Computed values

1. tetragonal Ru2CuAl3 [P4/mmm, #123]: PBEsol density of states N(E) averaged over approximately EF ± 0.4 eV 0.402 states/eV per atom
2. hexagonal Hf4GaGeC2 (11-20) [P-6m2, #187], 6.5 Å film: r²SCAN mean nearest-neighbor separation 2.255 Å, slab thickness between the outermost nuclei 4.954 Å, minimum distance between any two atoms 2.118 Å
3. orthorhombic Ga3Al3As2Sb4 [Pmm2, #25], As_i^0, 24-atom cell: HSE06 theoretical max. energy gap near EF 0.249 eV, theoretical ε(lowest unoccupied) − ε(highest occupied) 0.000 eV
4. tetragonal ordered NbW0.5Mo0.5 [P4/mmm, #123], Mo_Nb^0, 32-atom cell, from the pure elements: PBEsol ΔEf 0.02 eV
5. Ba2CaF6 [Immm], (010) surface, 5.9 Å film: PBEsol conduction band minimum below the vacuum level 2.17 eV
6. tetragonal CaPd2PAs [I4mm, #107]: PET-OMat-S (machine-learned potential) single-crystal elastic constant C44 36.71 GPa, Poisson's ratio νH in the Hill approximation 0.350, isotropic aggregate VP 4.615 km/s, transverse elastic wave velocity in the polycrystal 2.218 km/s, ΘD (elastic) 282.2 K
7. tetragonal BaSr2Sc2O6 [I4/mmm, #139], Bi_Sr, 1 in 6: r²SCAN cell parameter a 4.098 Å, lattice parameter c 20.70 Å, mean nearest-neighbor distance dNN of the dopant site 2.140 Å, relative variation of the volume per atom 0.150 %
8. hexagonal Mg3Y3CuZn2 [P-62m, #189]: r2SCAN-L theoretical VBM–CBM gap 0.00 eV
9. trigonal TaPtSe2Te2 [P-3m1, #164], P_Se, 1 in 8: r2SCAN+rVV10 cell parameter a 3.708 Å, lattice parameter c 12.03 Å, average distance from the dopant site to its 3 nearest neighbors 2.396 Å, relative variation of the volume per atom -2.645 %
10. rhombohedral ordered InP0.375As0.625 [R3m, #160], V_P^0 (site 2 of 3), 48-atom cell: r²SCAN (remark: doubtful) total magnetic moment per cell 0.333 μ_B, largest on-site spin moment 0.037 μ_B
11. monoclinic Ga6N5Sb [Pm, #6], V_Ga^0 (site 3 of 6), 24-atom cell, from the pure elements: r2SCAN+SOC (remark: doubtful: it includes the strain energy of another functional's geometry) ΔEf -0.38 eV
12. triclinic NaCuZr2F11 [P-1, #2], V_F^0 (site 3 of 6), 30-atom cell: r²SCAN average nearest-neighbor outward relaxation at the defect site -0.031 Å, maximum atomic displacement in the host lattice 2.340 Å
13. monoclinic NiAu2Ag3Pd6In3 [Cm, #8]: MACE-MPA-0 (machine-learned potential) average volume per atom 17.4 Å³/atom
14. SeO2 [P212121], P substituting for O (1-fold site), 1 in 16: HISS theoretical max. energy gap near EF 2.823 eV, theoretical ε(lowest unoccupied) − ε(highest occupied) 2.823 eV, total magnetic moment per cell 1 μ_B, largest on-site spin moment 0.515 μ_B
15. monoclinic ordered SnS0.4Se1.6 [C2/m, #12]: rev-vdW-DF2 average volume per atom 25.7 Å³/atom
16. orthorhombic Ba2Si (010) [Pnma, #62], 7.9 Å film: HSE06 (remark: doubtful) E_vac − E_VBM 2.32 eV
17. orthorhombic Zr2BN [Cmcm, #63]: BEEF-vdW density of states N(E) averaged over approximately EF ± 0.2 eV 0.297 states/eV per atom
18. Ti3C2Si [P63/mmc], Nb substituting for Ti (3-fold site), 1 in 24: PBEsol density of states N(E) averaged over approximately EF ± 0.4 eV 0.302 states/eV per atom
19. rhombohedral Pd2Ni3 (10-11) [R-3m, #166], 6.8 Å film: r2SCAN+rVV10 magnetic moment 0.63 μB/atom
20. Pd5Ni [P4/mmm], (101) surface, 10.6 Å film: r²SCAN electron work function 4.68 eV
21. Cu2InSn [Pmmn], (001) surface, 14.2 Å film: PET-MAD-S 1.6 (machine-learned potential) surface energy σ 0.80 J/m^2
22. PdAuSnSb, (11-20) thin film, about 8 Å thick, with In for the outermost Sn: HSE06 electron work function 4.47 eV
23. Co3Al4 [R-3m], (0001) surface, 6.4 Å film: PBEsol electron work function 4.37 eV
24. tetragonal TaVSi2As2 [P4mm, #99], v_Si^0, 24-atom cell: PBEsol density of states N(E) averaged over approximately EF ± 0.4 eV 0.407 states/eV per atom
25. orthorhombic Au3Ag2In (100) [Pmmn, #59], 9.6 Å film: PBEsol density of states N(E) averaged over approximately EF ± 0.2 eV 0.321 states/eV per atom
26. La2PdAl6, (10-10) thin film, about 10 Å thick (on the ordered crystal's own axes), with In for the outermost Al: MS0 theoretical VBM–CBM gap 0.00 eV
27. AlB2-type BaGa2 (11-20), 8.7 Å film: r²SCAN theoretical VBM–CBM gap 0.00 eV
28. rhombohedral KRhF6 [R-3, #148]: PBEsol heat of formation -1.87 eV/atom
29. monoclinic Au8CuGe2 (010) [C2/m, #12], 16.0 Å film: PBEsol surface energy σ 0.96 J/m^2
30. Ca2Au6Sb [P-3m1], (10-10) surface, 22.0 Å film: r²SCAN density of states N(E) averaged over approximately EF ± 0.2 eV 0.312 states/eV per atom
31. orthorhombic SnGeTe3 [Ima2, #46]: HSE06 (remark: doubtful: the cell isn't fully relaxed) density of states N(E) averaged over approximately EF ± 0.4 eV 0.201 states/eV per atom
32. trigonal Y2ZrN3 [P-3m1, #164]: r2SCAN+SOC (remark: doubtful: it includes the strain energy of another functional's geometry) heat of formation -1.98 eV/atom